DFT results

Mg₃Si₂ (space group P4/mbm); HISS; calculated band gap 0.0 eV
MoPt₂Se₄Te₂ (space group C2/m); rVV10; calculated band gap 0.0 eV
Cs2Cd2SSe2 (space group C2/m); DFT-PBEsol (remark: without LO-TO splitting); highest zone-center phonon frequency 335 cm-1
RhPt (space group P4/mmm); HISS; density of states within about 0.2 eV of the Fermi level 1.193 states/eV per atom